ωB97M-V/SMD//B3LYP-D4 run on second TS in the Si-O bond-breaking reaction of the SiO2 model cluster Si(OH)F2-OSiH3 with OH⁻(aq), 2 further explicit waters, etchant at 1 mol/L, associative path; at this point: Si-O breaks finished: Si-O WBO (bond to leaving group) = 0.14, central Si atomic charge (IAO) = 2.02 e, IAO partial charge of the leaving oxygen atom = -1.05 e